* amorphous C63H22Si8N7 at 1.987 g/cm³: r2SCAN+rVV10 (remark: a learned potential made the glass) harmonic c<sub>V</sub> at 500 K 1.35 J/(g K), harmonic c<sub>V</sub> at 600 K 1.51 J/(g K)